* As$_{2}$CuGa$_{3}$Se$_{2}$ in P$\bar{4}$m2, tetragonal: r2SCAN meta-GGA elastic-constant Debye temperature T$_{D}$ 314.4 K
* strontium tungstate in I4$_{1}$/amd, tetragonal, on the lattice of BaWO4: GGA-PBEsol K$_{0}$ 30 GPa [experiment: unstrained SrWO4 (I41/a): bulk modulus = 64 GPa]
* Al$_{3}$RhZn$_{2}$ in R$\bar{3}$m, rhombohedral, at 10 GPa: GGA-PBEsol K$_{0}$ 151 GPa
* AlFe$_{14}$Ga in Cmmm, orthorhombic: HSE12 magnetic moment per atom 2.40 Bohr magnetons per atom
* Ba$_{3}$In$_{2}$O$_{6}$ in I4/mmm, tetragonal: vdW-DF2 optical constant n at 589 nm 2.282, imaginary part of the refractive index at 589 nm 0.236, optical constant n at 193 nm 1.845, imaginary part of the refractive index at 193 nm 1.000
* CdSb$_{2}$Sn in Fdd2, orthorhombic: PET-OMat-S (machine-learned potential) V/N 36.3 Å³/atom
* Bi$_{2}$SSe$_{2}$ in C2/m, monoclinic: AM05 V/N 30.2 Å³/atom
* cubic perovskite O$_{3}$SrTa in Pm$\bar{3}$m, cubic, +3% biaxial strain in the (110) plane: r2SCAN+SOC V/N 13.5 Å³/atom